Task: estimate the HSE06 hybrid DFT result for PbFeO(BO3) [Pnma, No. 62].
Answer: B (HSE06) 67 GPa, HSE06 shear modulus G 37 GPa and HSE06 Young's modulus 94 GPa

Q: What does HSE06 hybrid DFT give for AgInS2 [R-3m]?
A: The calculated band gap Eg is 0.90 eV.
When AgInS2 (chalcopyrite, I-42d) is measured, the band gap is 1.87 eV (direct).